DFT results

We ran r2SCAN meta-GGA on the (100) surface of Pd7CuP2 (I4/mmm) (7.8 Å film) and found that its surface energy is 1.31 J/m2.